DFT results

Compound	Space group	Case	Theory	Average DOS within approximately ±0.2 eV of the Fermi level [states/eV per atom]	Strain energy [meV per atom]	Average in-plane stress (σxx + σyy)/2 (tensile > 0) [GPa]
Ir2PtNiSi4	Pm	-2% biaxial strain in the (100) plane	AM05	0.254	13.75	-7.947